LDA run on NbN (Fm-3m), on the lattice of ZrN finished: theoretical band gap = 0.0 eV [experiment: unstrained NbN (δ, cubic, Fm-3m): band gap 0 eV (a metal, no gap)]
HSE06@PBE run on ZrLi8O6 (R-3), under +3.6% shear between [11-20] and [1-100] finished: theoretical band gap = 6.9 eV
optB88-vdW run on HfTaSe4 (P2/m), under +2.25% shear between [010] and [001] finished: theoretical band gap = 0.0 eV
HSE03 run on ZrO2 (P42/nmc) finished: theoretical band gap = 5.4 eV [experiment: band gap 5.8 eV (tetragonal)]
GGA-PBE run on TaHf2ZrSi8 (C222) finished: theoretical band gap = 0.0 eV
GGA-PBE run on Co8Ge5Si3 (R3), external pressure of 3 GPa finished: theoretical band gap = 0.0 eV
r²SCAN run on ZnCdCaS3 (P3m1), biaxially strained by -2% in the (0001) plane finished: theoretical band gap = 1.9 eV
GGA-PBE run on ScYAl2O6 (P-3m1) finished: theoretical band gap = 3.8 eV
r²SCAN run on GeBi2Ga2Te7 (P-3m1) finished: theoretical band gap = 0.0 eV
LDA (VWN) run on AgPtRu2 (P3m1), external pressure of 4 GPa finished: theoretical band gap = 0.0 eV
HSE06@PBE run on Si2GeO6 (C222), external pressure of 5 GPa finished: theoretical band gap = 6.8 eV
HSE run on ScSb3Te6, two-dimensional structure finished: theoretical band gap = 1.2 eV
GGA-PBEsol run on AuPb2SbS4 (Pmmm), external pressure of 1.5 GPa finished: theoretical band gap = 0.0 eV
PBE0@PBE run on GeSi5 (Cm), -1.2% biaxial strain in the (001) plane finished: theoretical band gap = 1.5 eV
GGA-PBE run on HfZrCN (P4/mmm), at 4.5 GPa finished: theoretical band gap = 0.0 eV
GW (G0W0 from PBE) run on cubic SrTiO3 (Pm-3m) finished: theoretical band gap = 3.3 eV [experiment: band gap 3.2 eV (cubic perovskite)]